Computed values

Calculations on HfScZn2 (Fm-3m, no. 225) with DFT-PBEsol yield a bulk modulus K of 104 GPa.
Calculations on Ta5Cr (C2/m, no. 12) (+1% uniaxial strain along [001]) with DFT-PBEsol yield an average volume per atom of 16.7 Å³ per atom.
Calculations on GeSi7C8 (F-43m, no. 216) with GFN1-xTB (tight binding) yield an average volume per atom of 11.4 Å³ per atom.
With DFT-r2SCAN, we obtain for Y2VAsO8 (I-4m2, no. 119) a polycrystalline shear modulus in the Voigt-Reuss-Hill approximation of 56.38 GPa, a modulus of elasticity (Hill average) of 149.2 GPa, a highest Γ-point phonon frequency of the simulation cell of 913.3 1/cm, a mixing enthalpy with respect to I41/amd YVO4 and I41/amd YAsO4 of -0.228 meV per atom, a polycrystalline Poisson's ratio ν (Hill average) of 0.323 and a speed of sound (longitudinal, polycrystalline) of 6.918 km/s.
With DFT-PBEsol, we obtain for pyrite-type SiAs2 (Pa-3, no. 205) (remark: without LO-TO splitting) a highest phonon wavenumber at q = 0 (without LO–TO splitting) of 317 1/cm.
Calculations on MoWSe2Te2 (P3m1, no. 156) with r²SCAN+rVV10 yield an average volume per atom of 23.0 Å³ per atom.
Calculations on In3ScO6 (R-3, no. 148) with mTASK yield a hole effective mass (harmonic mean over directions) of 2.090 m_e.
Calculations on Ca2YS3 (P-3m1, no. 164) with DFT-r2SCAN yield an average volume per atom of 22.2 Å³ per atom.
Calculations on PbSnZn2Te4 (C2/m, no. 12) with DFT-HSE06 (remark: doubtful: the k-mesh, or the interpolation on it, may be too coarse) yield a N(E) within ~0.2 eV of EF of 0.117 states/eV per atom.
Calculations on PbGeAs2 (I-42d, no. 122) with HISS yield an average volume per atom of 26.2 Å³ per atom.
With DFT-r2SCAN, we obtain for Zn3CdO4 (P-43m, no. 215) an effective mass of electrons of 0.13 m_e.
Calculations on scheelite-type ZrGeO4 (+1.5% biaxial strain in the (001) plane) with DFT-HSE06 yield a computed direct gap Eg,dir of 5.705 eV, a ΔE vs. the undeformed cell of 6.911 meV per atom and a mean in-plane normal stress in the tension-positive convention of 6.963 GPa.